## rock-salt NbC(001) slab, thickness t = 13.4 Å
DFT (r2SCAN) results
DOS within ~0.2 eV of E_F: 0.319 states/eV per atom

## monoclinic ordered Si1.5Ge1.5N4 (Pm, no. 6), neutral Vac_N (site 5 of 8), 28-atom simulation cell, with respect to the elemental phases
PBEsol+D3(BJ) results
remark: doubtful: it includes the strain energy of another functional's geometry
formation enthalpy: 2.94 eV

## tetragonal LaSi2NbO8 (I-4m2, no. 119)
SCAN results
remark: doubtful: it includes the strain energy of another functional's geometry
enthalpy of formation: -3.10 eV atom⁻¹

## trigonal ScGe2SbSe5 (P3m1, no. 156), freestanding sheet, 2 ML
hybrid DFT (HSE06) results
remark: doubtful: the step to a band edge, which was taken from another method's bands, may not hold here
work function φ: 6.45 eV

## Ag3In4Sb (Pm)
PET-MAD-S 1.6 (machine-learned potential) results
cell volume per atom: 23.7 A^3/atom

## trigonal ordered GaSe0.75S0.25 (P3m1, no. 156), Br_S, 1 out of 4
PBE+D3(BJ) results
remark: doubtful: the moment doesn't fit the electron count, so bands are partly filled on this k-mesh
total magnetic moment per cell: 0.556 Bohr magnetons
largest on-site spin moment: 0.029 Bohr magnetons

## triclinic Si2GeN4 (P1, no. 1), neutral Vac_Si (site 8 of 8), calculated in a cell of 28 atoms
DFT (r2SCAN) results
average displacement of first-nearest-neighbor atoms away from the defect site: 0.097 angstrom
largest displacement of a host atom: 0.250 angstrom

## tetragonal Ba2F2ClI (P4mm, no. 99)
HSEsol results
calculated energy band gap: 5.42 eV

## rhombohedral GaInO3(0001) slab (R-3, no. 148), thickness t = 14.3 Å
DFT (r2SCAN) results
electron affinity χ: 3.89 eV

## orthorhombic ordered Si0.75Ge0.25(010) slab (Imm2, no. 44), H-passivated thin film, t = 12.9 Å
DFT (PBE) results
electron affinity χ: 3.90 eV

## monoclinic ordered In0.25Ga0.25Al0.5Sb0.25As0.75 (Pm, no. 6)
DFT (PBEsol) results
calculated density: 4.735 g/cc
average distance from each atom to its closest neighbor: 2.523 angstrom
lattice parameter a: 7.230 angstrom
unit-cell parameter b: 4.157 angstrom
cell parameter along the c axis: 7.231 angstrom
lattice parameter β (conventional cell): 109.2 deg

## NaTl-type AlLi(110) slab, thickness t = 9.0 Å
DFT (PBEsol) results
work function φ: 4.13 eV

## monoclinic V2Hf2CN3(010) slab (C2/m, no. 12), thickness t = 4.6 Å
DFT (r2SCAN) results
remark: doubtful: it includes the strain energy of another functional's geometry
γ_surf: 2.86 J/m2

## rhombohedral Ti4CN3 (R-3m, no. 166), O_N (site 2 of 2), O doping level: 16.7%
DFT (PBEsol) results
DOS within ~0.4 eV of E_F: 0.411 states/eV per atom

## tetragonal Ag3Pd(100) slab (I4/mmm, no. 139), thickness t = 10.3 Å
revPBE results
remark: doubtful: it includes the strain energy of another functional's geometry
γ_surf: 0.82 J/m2

## orthorhombic WNb3Si8 (Immm, no. 71), neutral Vac_Nb (site 2 of 2), 36-atom simulation cell, with respect to the elemental phases
DFT (r2SCAN) results
formation enthalpy: 5.17 eV